At the HSE06 level, a V_{Ti}^{×} center in Ag2CuTiS4 (I-42m, #121) (40-atom cell, μi = μi(pure element)) (remark: doubtful: it includes the strain energy of another functional's geometry) shows a defect formation enthalpy ΔHf of 7.90 eV. At the HSEsol level, the (11-20) surface of Fe2CoNi3 (P-3m1) (7.4 Å film) (remark: doubtful: the cells may be in different spin or electronic states, so their differences needn't come from the stated change) shows a net magnetic moment μ of 1.80 Bohr magnetons per atom. According to HSE06, Mg substituting for Ca in CaRhGe3 (I4mm) (1 in 5) has a substitution energy E_sub of 2.06 eV. According to WC, a Mo_{Ta} center (site 2 of 4) in Ta4Nb4AsP7 (Cm, #8) (1 out of 8) (remark: doubtful: it includes the strain energy of another functional's geometry) has a substitution energy E_sub of 0.62 eV. At the r2SCAN+D3(BJ) level, Pd2AuCu2 (Cmcm) shows an atomic volume of 13.8 Å3/atom. At the HSE06 level, Y4Ir4Ga (C2/m, #12) shows a density of states within about 0.4 eV of the Fermi energy of 0.425 states/eV per atom. At the N12 level, Ba2GeO2S2(010) surface (P21/m, #11) (d_slab = 9.2 Å) (remark: doubtful: it includes the strain energy of another functional's geometry) shows a specific surface energy of 0.39 J m⁻². According to HSE06, Ta8Ag(100) surface (I4/mmm, #139) (d_slab = 9.6 Å) has a calculated E_gap of 0.00 eV.